Simulation summary

wurtzite ZnO (P63mc), Ag on Zn's site next to interstitial H, charge +1, spin 1/2, about Cs symmetry, nucleus: Zn with 4 O at 1.96 to 2.01 Å, 3.76 Å from the atom with the most spin by r2SCAN on HSE06 geometries (remark: sensitive to the k-mesh; the isotropic part lacks core polarization) → isotropic hyperfine coupling constant of ⁶⁷Zn -5.79 MHz, ⁶⁷Zn dipolar hyperfine coupling T (A∥ = a_iso + 2T) 1.51 MHz